1. AlBN2 [P-4m2], -1.5% uniaxial strain along [100]: rVV10 theoretical lowest direct band-gap energy E<sub>dir</sub> 3.234 eV
2. CdSnCl<sub>6</sub> [R-3, rhombohedral]: DFT (LDA) volume per atom 23 Å^3/atom
3. LiTlGeF<sub>6</sub> [P312, trigonal]: DFT-r2SCAN enthalpy of formation -2.7 eV atom⁻¹
4. InGa<sub>2</sub>Al<sub>3</sub>Sb<sub>6</sub> [P3m1, trigonal], +1% isotropic strain within the (11-20) plane: DFT-r2SCAN strain component in the direction normal to (11-20) -0.561 %